Computed values

| compound | space group | case | functional | result |
|---|---|---|---|---|
| Pb2ZrTiO6 | P4/mmm | started as Cmmm | PBE | calculated band gap 2.29 eV |
| manganous iodide (MnI2) | - | 2D slab, keeping the CrI2 lattice | WC | net magnetic moment 1.67 μB per atom |